{"formula": "Mn4RuCo3", "sg": "Pmmm", "case": "Cu substituting for Co (site 1 of 2), 1 in 12", "xc": "r2SCAN", "length of lattice vector a [angstrom]": 2.881, "lattice parameter b [angstrom]": 4.119, "lattice parameter c [angstrom]": 8.213, "average distance from the impurity site to the 8 nearest atoms [angstrom]": 2.534, "change in average atomic volume [%]": 1.370}